Crystal, System, Theory, Remark, Result
S at the (11-23)[1-100] symmetric tilt grain boundary in hcp Ru, one solute atom per 0.83 nm², r2SCAN, not checked against measurements; the host has moments that may be an artifact, "solute segregation energy at the as-cleaved fracture surface, no redistribution to more stable sites, relative to a substitutional site in bulk Ru (negative means attraction to the surface) -4.70 eV"
P at the Ru(0001)/TiN(111) coincidence interface with N-terminated TiN, "Γ = 1/1.01 atoms/nm², 16:13 interface supercell, twisted by 13.9°, TiN lattice strained 0.3% and 0.3%", r2SCAN, "not checked against measurements; an idealized interface, with no sites tried inside the TiN", "E_seg^FS, solute from a bulk substitutional site in Ru to the Ru fracture surface (negative = binding) -2.60 eV"
aluminum at the coincidence interface joining Ru(0001) to β-Si3N4(0001), "Γ = 1/1.58 atoms/nm², 25:3 interface supercell, twisted by 30°, Si3N4 lattice strained 2.6% and 2.6%", r2SCAN, "not checked against measurements; an idealized interface, with no sites tried inside the Si3N4; may not be fully relaxed", "E_seg^FS, solute from a bulk substitutional site in Ru to the Ru fracture surface (negative = binding) -1.11 eV"